First-principles data

When a K self-interstitial in cubic antiperovskite K3OI is calculated with HSE06 hybrid DFT, the ε(+1/0) − Ev is 2.30 eV and the Ec − ε(+1/0) is 0.08 eV.
We ran r²SCAN+U on the (10-1) facet of Co2P3O10 [P-1, triclinic] (O-terminated, with O, P, O and Co beneath) and found that its calculated energy gap at the surface is 0.38 eV.
When Li at the Ca position in CaSn2F6 [P-1, triclinic] is calculated with r²SCAN+rVV10 with HSE06 band edges, the ZPL energy for electron capture by the 0 charge state is 3.00 eV, the structural relaxation energy after a defect of charge 0 captures an electron is 1.26 eV, the mean phonon energy ħω for electron capture at q = 0 is 47 meV, the lower limit of the Huang-Rhys parameter for electron capture at q = 0 is 26.7, the classical barrier for electron capture by multiphonon emission at a center of charge 0 is 0.60 eV and the emission peak energy for radiative electron capture in charge state 0 is 1.74 eV.
We ran r²SCAN+rVV10 with HSE06 band edges on an Al-on-Te antisite in chalcopyrite CuAlTe2 (remark: further charges may be stable) and found that its ε(0/-1) − Ev is 1.22 eV, its Ec − ε(0/-1) is 1.04 eV, its ε(-1/-2) − Ev is 1.69 eV and its Ec − ε(-1/-2) is 0.57 eV.
We ran r2SCAN meta-GGA on the (30-1) surface of N-Nb2O5 [C2/m] (ending in O over NbO2) and found that its electron work function is 5.8 eV.
We ran r²SCAN with HSE06 band edges on N at the Sb position in Zr2Pt2GaSb [I-42d, tetragonal] and found that its ε(0/-1) − Ev is 0.78 eV, its Ec − ε(0/-1) is 0.62 eV, its ε(-1/-2) − Ev is 1.09 eV, its Ec − ε(-1/-2) is 0.31 eV, its ε(-2/-3) − Ev is 1.17 eV and its Ec − ε(-2/-3) is 0.23 eV.
When Si vacancy in CaGeSiO5 [C2/c] is calculated with r²SCAN with HSE06 band edges, the free-to-bound emission linewidth at room temperature (hole capture in charge state -3) is 0.71 eV.
When the (001) surface of SmCoSi2 [Cmcm] (ending in SmCoSi2 over SmCoSi2) is calculated with r2SCAN meta-GGA, the surface energy is 1.6 J/m².
We ran r²SCAN with HSE06 band edges on La at the Sr position in Sr2(NO3)(OH)3 [P-62m, hexagonal] (in equilibrium with the phases into which the crystal would decompose) (remark: further charges may be stable) and found that its midgap formation energy is 0.33 eV.
We ran r²SCAN with HSE06 band edges on Si at the As position in SrZn2(AsO4)2 [P2_1/c, monoclinic] (site 4e at 0.06 0.08 0.75) (remark: further charges may be stable) and found that its FWHM at room temperature of the luminescence from electron capture by a centre of charge 0 is 0.73 eV.
When the (101) facet of Ta2NbC3 [Immm, orthorhombic] (TaC-terminated, with NbC beneath) is calculated with r2SCAN meta-GGA, the directionally averaged tensile surface stress is 0.9 N/m.
We ran r2SCAN meta-GGA on a neutral vacant S site in CaGa2S4 [Cccm, orthorhombic] (site 8l at 0.23 0.92 0, S-rich) and found that its formation energy of the unrelaxed defect is 3.62 eV and its change in total magnetic moment is 0.0 μB.